the reaction Ti(CH3)Cl* → TiCl* + CH3* on Al-terminated γ-TiAl(110)
functional: rev-vdW-DF2
remark: this method missed its lab check
energy barrier for the surface reaction from the adsorbed initial state: 1.08 eV